Simulation summary

[PBE0-D3(BJ)//ωB97X-D3(BJ)] gas-phase ion-pair formation e⁻ + BMe2(CH2SiMe3) → BMe2⁺ + CH2SiMe3⁻ + e⁻ (remark: not checked against measurements): thermochemical threshold at 0 K = 9.73 eV
[HSE06 hybrid DFT] monoclinic hafnia (space group P2_1/c, #14), defect pair of hydrogen at an interstitial site and a tin substitutional on hafnium, μ_tot(q = -2) = 1 μB, μ_tot(q = -3) = 0 μB (remark: one charge is never the lowest (negative U); the pair isn't bound at some charges; the host also self-traps holes; such barriers missed their lab check, and real ones can be far lower): Marcus-theory energy barrier to hole capture, initial charge -3 = 2.06 eV
[rev-vdW-DF2//r2SCAN+rVV10] Ta(NtBu)(NEt2)3 adsorbed on Ge(100)-(2×1), with one H on each dimer atom, intact molecule, surface coverage 0.39 nm^-2 (remark: not checked against measurements): adsorption energy (negative if bound) = -0.73 eV
[PBEsol on r2SCAN geometries] aluminum nitride (space group P6_3mc, #186), lattice Al atom given an initial recoil energy, wurtzite, PKA bonded to 4 N, 192-atom supercell at 0 K, recoil along [-0.52 1 -0.48 0.13], 41° from the nearest bond direction, impact parameter 0.4 Å to the Al atom 3.1 Å ahead, single trajectory at 61.6 eV recoil energy (remark: not checked against measurements): trajectory's peak potential energy above that of the defect-free crystal = 43.87 eV
[HSE06 hybrid DFT] alpha-quartz germania, defect pair of an yttrium substitutional on germanium and a fluorine substitutional on oxygen, charge -1, spin 1/2, about C1 symmetry, nucleus: O with 2 Ge at 1.74 to 1.79 Å, 1.79 Å from the atom with the most spin (remark: this charge is never the stable one): ¹⁷O isotropic hyperfine coupling constant = -91.4 MHz, electron–nuclear dipolar coupling constant T for ¹⁷O (A∥ = A_iso + 2T) = -24.3 MHz, ¹⁷O quadrupolar coupling constant C_Q = -6.79 MHz, EFG asymmetry (V_xx − V_yy)/V_zz = 0.76, ∫(ρ↑ − ρ↓) dV over the atom's Voronoi cell = 0.146 electrons, site-projected net spin of s character (PAW sphere) = 0.011 electrons
[PBEsol with a finer k-mesh on r2SCAN+rVV10 geometries] polar Pca2_1 HfO2(001) slab between the (110) faces of two molybdenum electrodes shorted together, 8 cation planes thick, bcc Mo strained to fit the film, abrupt single-domain model, polarization counted from cubic fluorite, with 1/2 N added for each outermost cation at its top interface, at the bottom electrode (remark: the same calculation in r2SCAN+rVV10 missed its lab check; includes any change in the interface's bonding): change in electron barrier height on polarisation reversal (pointing away from the electrode minus towards it) = -0.47 eV
[rev-vdW-DF2] elementary step CH2* → CH* + H* at the Co/Si-terminated (110) surface of CoSi2 (remark: this method missed its lab check; a much lower path may exist): energy barrier for the surface reaction from the adsorbed initial state = 1.30 eV
[optB86b-vdW on r2SCAN geometries] scandium trialuminide (space group Pm-3m, #221), yttrium substitutional on aluminum (remark: not checked against measurements): defect formation energy of dissolved Y, chemical potentials fixed by bulk Y and bulk Al = 1.67 eV
[rev-vdW-DF2] β-Si3N4(0001) surface terminated with 6.0 NH2 and 6.0 NH per nm², band of the symmetric N-H stretch of NH2 bonded to Si (one mode per cell) at the reacting site after the step N-H* + Hf(NEtMe)4 → N-Hf(NEtMe)3* + HNEtMe, simulation cell of 1.5 nm² (remark: not checked against measurements; the product may have lower forms): I_IR per cell (E ⊥ surface) = 0.7 km/mol
[G0W0@ωB97X-D3(BJ)//ωB97X-D3(BJ)] gaseous Al(OMe)3, name: trimethoxoaluminium: binding energy of occupied level 1, counted from the highest, with levels of like energy grouped = 10.7 eV
[r2SCAN meta-GGA] InGaZnO4 with an amorphous structure, O atom (bonded to 2 In and 1 Zn; 3.61 Å from the defect) at an O vacancy (charge +2; the missing O was bonded to 2 Ga and 1 Zn; nearest metals Zn at 2.1 Å, Ga at 2.4 Å, Zn at 2.9 Å, Ga at 2.9 Å and In at 3.1 Å) (remark: such values missed their lab check; a learned potential made the glass): electric quadrupole coupling constant C_Q of the O-17 nucleus = 3.89 MHz, electric-field-gradient (EFG) asymmetry η = 0.55
[r2SCAN+rVV10] As_2O≡Ga• near Al2O3 on cation-terminated In0.5Ga0.5As(001), 0.5 Å into the In0.5Ga0.5As from interface 1, the upper cation-terminated (001) face of In0.5Ga0.5As against Al2O3, total charge 0, reaction: among the atoms of Ga-H + HCl, a step that breaks Cl-H and forms In-Cl, Al-O and H-H (remark: one path at one site in one model; a more direct path may be much lower; the H2 is bound to the site; the products have a lower arrangement; not checked against measurements): back-reaction barrier, E_b,rev = 0.06 eV
[r2SCAN meta-GGA] Ar at the bcc Mo Σ9 (221)[1-10] symmetric tilt GB, Mo substitutional site, 2.0 Å off the boundary plane, 1 solute/0.89 nm² (remark: this method missed its lab check): energy change on moving the solute from a substitutional site in bulk Mo to the segregation site = -1.56 eV
[LAK on r2SCAN geometries] amorphous In-Ga-O with In:Ga = 2:1, Ga atom (with a share of the trapped electrons; neighbours O at 1.91, 1.94 and 1.95 Å; nearest metal In at 2.72 Å; 3.99 Å from the defect) at an O vacancy holding one H (charge -1; as H on metal; the missing O was bonded to 2 In and 1 Ga; nearest metals Ga at 1.9 Å, In at 2.1 Å, In at 2.3 Å, In at 3.2 Å and Ga at 3.3 Å) (remark: such values missed their lab check; a learned potential made the glass; metals trap two of the electrons, and in HSE06 such forms are almost never as stable as charge +1): ⁷¹Ga QCC (C_Q) = -21.3 MHz, electric-field-gradient (EFG) asymmetry η = 0.75
[HSE06 hybrid DFT] gallium arsenide, vanadium substitutional on gallium, charge 0, spin 1, about Td symmetry, nucleus: V with 4 As at 2.47 Å, part of the defect and with the most spin (remark: not checked against measurements): ⁵¹V quadrupolar coupling constant = 0.00 MHz
[HSE06 on r2SCAN+rVV10 geometries] magnesium-doped Hf0.75Zr0.25O2, monoclinic P21/c polymorph, 3.12% cation-site substitution, 1.56% of O sites vacant as compensation, 0 GPa, Hf23Zr8MgO63 quasirandom supercell, single configuration (remark: not checked against measurements): energy difference from the polar Pca2_1 phase, E − E(Pca2_1) = -66.7 meV per formula unit
[rev-vdW-DF2//r2SCAN+rVV10] silicon (100) surface, initially bare with p(2×2) buckled dimers, with 5.1 × 10¹⁴ I atoms/cm² adsorbed, cell area 1.18 nm² (remark: r2SCAN+rVV10 missed its lab check on level shifts): vacuum potential energy step change from the unmodified surface, relative to the deep-slab potential = 0.14 eV
[rev-vdW-DF2//r2SCAN+rVV10] HfF4 surface with (100) orientation, ligand transfer F* + WCl6 → Cl* + WFCl5, which hands Cl to a top Hf atom (originally bonded to 6 F), cell area 1.52 nm² (remark: r2SCAN+rVV10 missed its lab check on barriers; a more strongly bound state lies off this path): overall energy barrier, desorption included (largest energy rise from any state to any later state) = 0.81 eV
[r2SCAN+rVV10] amorphous-phase HfSiO4, reaction Si-O + H2S → Si-SH + H-O of one molecule with one Si-O bond, transition structure for scission of a representative 1.62 Å bond in a 138° Si–O–Si bridge, target Si bound to 4 O, departing O to 2 Si (remark: a learned potential made the glass): imaginary vibrational frequency with the remaining glass atoms frozen = 601 cm⁻¹, leaving-group distance d(Si–O_lg) at the attacked Si = 1.85 Å, distance between the attacked Si and the S of the molecule = 2.38 Å, distance d(S–H) between the molecule's S and the H being transferred = 1.65 Å, internuclear distance r from the migrating H to the leaving-group O = 1.17 Å
[rev-vdW-DF2] AlCl3 adsorbed on Al-terminated RuAl(100) precovered with 1.9 dmbd per nm², 1.61 nm² cell, dmbd: 2,3-dimethylbutadiene: Bader charge on the adsorbate (net) = -0.46 e, adsorbate-induced work function change = 0.35 eV, highest harmonic wavenumber of the adsorbate = 445 cm⁻¹
[RPA@PBEsol//r2SCAN+rVV10] RuCp2 adsorbed on bare W(110), intact molecule, surface coverage 0.88 nm^-2 (remark: not checked against measurements; the RPA's k-mesh may be too coarse; partly dissociated, with a bond stretched by over 18%): adsorption energy (negative if bound) = -3.39 eV
[r2SCAN meta-GGA] monoclinic gallium(III) oxide, defect pair of a nitrogen substitutional on oxygen and a nitrogen substitutional on oxygen, q = +2, 3-fold coordinated O site, Ci symmetry: bond length r(N–N) in the defect center = 1.241 Å, net μ_spin = 0 μB
[HSE06 on r2SCAN geometries] amorphous In-Zn oxide (In:Zn = 1:3), O atom (bonded to 1 In and 3 Zn; 3.34 Å from the defect) at interstitial H (charge -1; as a hydroxyl; nearest metals Zn at 2.5 Å, In at 2.5 Å, Zn at 2.6 Å, In at 2.7 Å and Zn at 2.7 Å) (remark: such values missed their lab check; a learned potential made the glass; it may ionize in a larger cell; metals trap two of the electrons, and in HSE06 such forms are almost never as stable as charge +1): electric quadrupole coupling constant C_Q of the O-17 nucleus = 3.47 MHz
[PBEsol ΔSCF on HSE06 geometries] Al2O3/Al0.25Ga0.75N(0001), added O atom (bonded to 3 Ga at 1.91 to 1.93 Å; 1.2 Å into the Al0.25Ga0.75N from the interface at the N face (000-1) of Al0.25Ga0.75N) at an N dangling bond (backed by three Ga) with O in place of the N (charge 0; 1.2 Å into the Al0.25Ga0.75N from the interface at the N face (000-1) of Al0.25Ga0.75N) in a stack (remark: atoms' shifts narrowly missed their lab check; one small model of the interface; the glass has partly ordered; includes this model's interface dipole): O 1s chemical shift from the average binding energy in the bulk-like region of the amorphous Al2O3 in the absence of the defect = -0.05 eV, initial-state part of ΔE_B(O 1s) w.r.t. the mean E_B of interior sites in amorphous Al2O3 with the defect absent = 0.96 eV, screening contribution to the O 1s binding-energy shift with respect to the average inside the a-Al2O3 without the defect = -1.01 eV